orthorhombic VAcO₄ [Pnma], no spin
functional: r2SCAN
formation energy: -3.28 eV/atom

HfInB [P-6m2]
functional: r2SCAN+rVV10
formation energy: -0.63 eV/atom